{"compound": "Y2AlSi2", "space_group": "C2/m", "system": "neutral Al vacancy, 35-atom cell, from the pure elements", "method": "DFT-r2SCAN", "defect formation energy [eV]": 2.03}